Computed values

Task: estimate the DFT (PBEsol) result for lithium gallium nitride (Li3GaN2) [Ia-3].
Answer: directional harmonic mean hole mass ⟨1/mh*⟩⁻¹ 0.684 mₑ

Task: estimate the DFT (PBEsol) result for magnesium vanadium oxide (MgV2O5) [Cmcm] (at 9 GPa) (remark: doubtful).
Answer: conduction-band effective mass 1.32 mₑ

Q: What does DFT (PBEsol) give for MnFeF6 [R-3] (remark: not the ground state)?
A: The DOS near EF (about ±0.2 eV) is 0.714 states/eV per atom, the near-EF spin polarization is -34.86 %, the VRH shear modulus G is 24.61 GPa, the E_Hill is 45.89 GPa, the elastic stiffness coefficient c11 is 49.25 GPa and the elastic stiffness coefficient c12 is -28.00 GPa.

Task: estimate the DFT (r2SCAN) result for the La-Ni-Ga compound La3Ni4Ga2 [C2/m] (+0.8% biaxial strain in the (100) plane).
Answer: a 10.15 angstrom, b-axis lattice constant 4.252 angstrom, lattice parameter c 8.276 angstrom, density 7.447 g/cm³, average nearest-neighbor distance 2.604 angstrom and min. Ni–1NN distance 2.436 angstrom